First-principles data

When the ligand transfer F* + SiHCl(CH3)2 → H* + SiFCl(CH3)2, which hands H to a top In atom (originally bonded to 3 O and 3 F) on fluorinated bixbyite In2O3(111), with 3.4 F per nm² (1.78 nm² cell) is calculated with r2SCAN+rVV10, the H-In separation at the saddle point (bond formed in the reaction) is 1.81 angstrom, the Si-F separation at the saddle point (bond formed in the reaction) is 1.82 angstrom, the r(Si-H) at the TS, bond broken is 1.74 angstrom, the r(F-In) at the TS, bond broken is 3.08 angstrom and the lower bound on the imaginary-mode wavenumber of the transition state is 95 cm⁻¹.